Computed values

Within r²SCAN, Chevrel-phase Mo3S4 (external pressure of 6 GPa) is found to have an a of 9.037 Å, a c-axis length of 10.71 Å, a crystallographic density Dx of 5.476 g/cm³, a nearest-neighbor distance averaged over all atoms of 2.384 Å, a shortest S–neighbor distance in the first coordination shell of 2.378 Å and a longest S–neighbour distance in the first coordination sphere of 2.451 Å. Experimentally, Mo3S4 (R-3) at ambient pressure has a density of 5.2 g/cm³ (X-ray density from lattice parameters). Experimentally, Mo3S4 (α, R-3) at ambient pressure has a = 9.2, c = 10.88 Å. tetragonal AgCuTa [P4/nmm, no. 129] was studied in r²SCAN, where its a equals 2.785 Å, its c-axis length equals 12.18 Å, its crystallographic density Dx equals 12.39 g/cm³, its nearest-neighbor distance averaged over all atoms equals 2.745 Å, its shortest Ta–neighbor distance in the first coordination shell equals 2.770 Å and its longest Ta–neighbour distance in the first coordination sphere equals 3.020 Å. Within r²SCAN+D3(BJ), trigonal NbPt3S3Se5 [P3m1, no. 156] (+0.75% [0001] uniaxial strain) is found to have an a of 3.595 Å, a c-axis length of 22.34 Å, a crystallographic density Dx of 7.762 g/cm³, a nearest-neighbor distance averaged over all atoms of 2.479 Å, a shortest S–neighbor distance in the first coordination shell of 2.409 Å and a longest S–neighbour distance in the first coordination sphere of 2.410 Å. Within r²SCAN, orthorhombic Cu2GeHgS2Se2 [Fmm2, no. 42] is found to have an a of 7.970 Å, a unit-cell parameter b of 8.011 Å, a c-axis length of 10.79 Å, a crystallographic density Dx of 5.997 g/cm³ and a nearest-neighbor distance averaged over all atoms of 2.349 Å. Within r²SCAN, monoclinic C4GeSi4Sn [Cm, no. 8] is found to have an a of 11.02 Å, a unit-cell parameter b of 3.302 Å, a c-axis length of 8.128 Å, a crystallographic density Dx of 4.485 g/cm³, a nearest-neighbor distance averaged over all atoms of 1.972 Å and a β (conventional cell) of 118.3 degrees. Within r²SCAN, cubic As4Si3 [P-43m, no. 215] (-4.5% [111] uniaxial strain) is found to have an a of 5.282 Å, a crystallographic density Dx of 4.336 g/cm³, a nearest-neighbor distance averaged over all atoms of 2.357 Å, a shortest As–neighbor distance in the first coordination shell of 2.348 Å, a longest As–neighbour distance in the first coordination sphere of 2.410 Å and a mean ε_trans of 0.922 %. Within r²SCAN, tetragonal Al8Fe4Ti [I4/mmm, no. 139] (external pressure of 5 GPa) (remark: doubtful) is found to have an a of 8.433 Å, a c-axis length of 4.882 Å, a crystallographic density Dx of 4.659 g/cm³, a nearest-neighbor distance averaged over all atoms of 2.505 Å and a mean Ti-site bond distance (CN = 20) of 3.070 Å. Within HSE06, In5AlAs6 [Pm] is found to have an a of 7.384 Å, a unit-cell parameter b of 4.262 Å, a c-axis length of 10.44 Å, a crystallographic density Dx of 5.308 g/cm³, a nearest-neighbor distance averaged over all atoms of 2.577 Å and a β (conventional cell) of 89.97 degrees.